DFT results

trigonal PbGe₂SSe₂ (No. 156) by GGA-PBEsol => E_form -0.3 eV/atom
TiFePtZn (F-43m) by DFT-LDA => average DOS within approximately ±0.4 eV of the Fermi level 0.406 states/eV per atom
tetragonal NiSc₄ (No. 87) by DFT-LDA => calculated band-gap energy 0.0 eV
orthorhombic SnTa₃Si (No. 65) by PET-OMat-S (machine-learned potential) => incompressibility 172 GPa
Mo2Cu3 (P4/nmm) by HSE06 hybrid DFT (remark: doubtful: it includes the strain energy of another functional's geometry) => E_form 0.3 eV/atom
Ba2ScBiO6 (R-3) by MACE-MPA-0 (machine-learned potential) => cell volume per atom 15 Å³/atom
rhombohedral SrGeCl₆ (No. 166) by r2SCAN meta-GGA => single-crystal elastic constant C11 8.59 GPa, single-crystal elastic constant C12 4.49 GPa, single-crystal elastic constant C13 18.20 GPa, single-crystal elastic constant C33 77.06 GPa, single-crystal elastic constant C44 12.69 GPa
monoclinic GaNa₄Cl₅ (No. 12), +2% equibiaxial strain in (001) by mBJ => calculated band-gap energy 4.5 eV
Sc2GaF9 (P-3m1), -1.2% uniaxial strain along [0001] by GGA-PBEsol => elastic strain energy 0.436 meV/atom, axial stress under uniaxial loading (tensile positive) -0.738 GPa
trigonal Sn₂CuNi₈Au (No. 156) by PET-OMat-S (machine-learned potential) => single-crystal elastic constant C11 253.6 GPa, single-crystal elastic constant C12 137.1 GPa, single-crystal elastic constant C13 100.7 GPa, single-crystal elastic constant C33 285.6 GPa, single-crystal elastic constant C44 20.19 GPa
tetragonal AlNi₄Nd₂Si₃ (No. 115) by r2SCAN meta-GGA => cell volume per atom 16 Å³/atom
scheelite-type CaMoO4 (I41/a), at 4 GPa by HSE06+BSE => Eb^exc of the direct-exciton ground state 1.315 eV, EX (lowest bright state) 3.995 eV, refractive index at λ = 589 nm from the Bethe–Salpeter equation 2.107 [experiment: CaMoO4 (powellite, tetragonal, I41/a) at ambient pressure: refractive index 1.974 (at 589 nm)]